Calculated properties

r²SCAN predicts that Ca3Nd2Ge4 (space group P21/c, monoclinic) has an atomic volume of 25.8 A^3/atom.

r²SCAN predicts that SrFe4As12 (space group Im-3) has an E_form of -0.26 eV per atom.

r²SCAN+rVV10 predicts that Cs2W3O9(TeO3) (space group P63) has a total magnetic moment per atom of 0.00 μB/atom.

HSE06+D3 gives BiSbTe3 (space group P2/m) an atomic volume of 31.3 A^3/atom.

AMSET without the carriers' screening of phonons (r²SCAN's bands fitted to HSE06's, with spin-orbit coupling) predicts that Cd2Sn2SbP3 (space group C2) has an AMSET-calculated hole mobility μ_h at 600 K of 81 cm2/V·s, an AMSET-predicted Seebeck coefficient α at n_h = 10¹⁹ cm⁻³ and T = 600 K of 370 μV/K, an AMSET-calculated p-type mobility at 600 K along the axis with the second-highest mobility of 75 cm2/V·s, an intrinsic hole–polar-phonon scattering rate at 600 K of 38.0 per ps, a relative contribution of polar optical phonons to hole scattering in the pure crystal at 600 K of 89 % and a σ (p = 10¹⁹ cm⁻³, 600 K, AMSET) of 91 S/cm.

r²SCAN+rVV10 predicts that Sc4O (space group Cmce) (remark: the magnetic order is undecided) has a maximum local moment m_max of 0.23 μB, a magnetization of 0.31 T, an absolute DOS spin polarization at E_F of 50 % and an energetic preference for ferromagnetism over the lowest-lying alternative ordering of 3 meV per magnetic atom.

r²SCAN+U gives ScV2O4 (space group I41/amd, tetragonal) an atomic volume of 11.3 A^3/atom.

optB86b-vdW gives Bi2Ge2S5 (space group P-3m1) a total magnetic moment per atom of 0.00 μB/atom.